| Formula | Case | Method | Remark | ¹⁷O quadrupolar coupling constant C_Q [MHz] |
|---|---|---|---|---|
| low-density non-crystalline InGaZnO4 (mass density 5.24 g/cm³) | O atom (bonded to 1 In and 2 Ga; 3.54 Å from the defect) at an O vacancy (charge +2; the missing O was bonded to 2 Ga and 1 Zn; nearest metals Ga at 1.8 Å, Ga at 2.0 Å, Zn at 2.3 Å, Zn at 3.0 Å and Zn at 3.7 Å) | HSE06 on r2SCAN geometries | such values missed their lab check; a learned potential made the glass; includes a lasting rearrangement of the glass | 5.66 |